[r2SCAN] SiC (space group F-43m), interstitial H at the perfect screw dislocation, Burgers vector 1/2⟨110⟩, line along ⟨110⟩, core structure: glide set, reconstructed with a double period, one defect per 12.3 Å of line: nearest-neighbour distance of H in the bulk, charge state +1 = 1.11 Å, net charge on the hydrogen atom from Löwdin population analysis, for the bulk defect with total charge +1 = 0.27 e